Computed values

Cs<sub>2</sub>NaGdSb<sub>2</sub> (Ibam) / r2SCAN+rVV10 / effective mass of electrons along the crystallographic c axis: 1.2 m0 / effective electron mass in the a direction: 2.0 m0 / effective electron mass in the b direction: 10 m0
SrCa<sub>2</sub>Bi<sub>2</sub> (P-3m1) / r2SCAN+rVV10 / m<sub>e</sub>* (∥ ab): 0.55 m0 / effective mass of electrons along the crystallographic c axis: 1.1 m0
Li<sub>5</sub>CrI<sub>8</sub> (Cmmm) / r2SCAN+U+rVV10 / effective electron mass in the a direction: 1.6 m0 / effective mass of electrons along the crystallographic c axis: 1.7 m0 / effective electron mass in the b direction: 15 m0
CuScSnS<sub>4</sub> (Imma) / r²SCAN / effective electron mass in the a direction: 0.15 m0 / effective mass of electrons along the crystallographic c axis: 0.21 m0 / effective electron mass in the b direction: 0.34 m0